Formula, Symmetry, Case, Method, Result, lab value
Ge7S5SeTe, "R3m, no. 160", -, DFT (PBEsol), "mass per unit volume 5.036 g cm⁻³; average nearest-neighbor distance 2.612 Å; cell parameter a 3.846 Å; cell parameter along the c axis 67.58 Å; ⟨dNN⟩ (Ge site, 6-fold coordination) 2.751 Å", -
cesium iron fluoride (CsFeF6), "R-3m, no. 166", -, DFT (r2SCAN), hole effective mass mh* harmonically averaged over directions 5.377 m0; maximum atom-resolved spin moment 2.410 μ_B, -
PdIn, Pm-3m, "+2% biaxial strain in the (111) plane, other dimensions held", hybrid DFT (HSE06), calculated Eg 0.0 eV, "unstrained PdIn (B2, Pm-3m): band gap = 0 eV (a metal, no gap)"
magnesium zinc mercury sulfide (MgZnHg2S4), "Cm, no. 8", -, DFT (PBEsol), calculated Eg 0.6 eV, -
MgAl2O4 spinel, Fd-3m, -3% uniaxial strain along [111], DFT (r2SCAN), cell parameter a 8.032 Å; mass per unit volume 3.650 g cm⁻³; average nearest-neighbor distance 1.902 Å; distance from magnesium to the closest atom in its first coordination shell 1.904 Å; d_max from Mg to its first coordination shell 1.932 Å; average transverse strain 0.625 %, "unstrained MgAl2O4 (spinel, Fd-3m): a = 8.081 Å (inversion 0.00), density = 3.6 g/cm³ (298 K)"
Ti3W5, I-4m2, -, BEEF-vdW, density of states N(E) averaged over approximately EF ± 0.2 eV 1.119 states/eV per atom, -
Zn5NiO6, C2/m, -, DFT (r2SCAN), calculated Eg 1.4 eV, -
Nb-Mo compound Nb2Mo3, "R-3m, no. 166", -, HSEsol, lowest Γ-point phonon frequency excluding acoustic modes (imaginary reported as negative) 210.5 cm-1, -
Fe-Cu-Ga compound FeCu2Ga4, "I4/mmm, no. 139", on the lattice of FeCu2Al4, PBEsol+DMFT, calculated Eg 0.0 eV, -
YSeO3F, P21/m, -1.5% uniaxial strain along [100], r2SCAN+D3(BJ)-ATM, "lowest Γ-point phonon frequency excluding acoustic modes (imaginary reported as negative) 49.15 cm-1; orientationally averaged electronic relative permittivity εr,∞ 2.835; n∞ (orientational average) 1.684", -
InHg2AgSe2S2, "Cm, no. 8", -, HISS, calculated Eg 0.7 eV, -
lithium magnesium mercury fluoride (Li2MgHgF6), "R3, no. 146", -, LDA (VWN), calculated minimum vertical band gap 2.901 eV, -
SrCaS2O8, P-3m1, -, DFT (r2SCAN), calculated minimum vertical band gap 5.949 eV, -
ScLaAsTe, "R3m, no. 160", -, DFT (r2SCAN), E_form -1.7 eV per atom, -
lutetium bismuth oxide (LuBiO3), "R-3, no. 148", -, optB88-vdW, cell volume per atom 16 A^3/atom, -
AcLiPH, "P4/nmm, no. 129", -, DFT (r2SCAN), E_form -1.1 eV per atom, -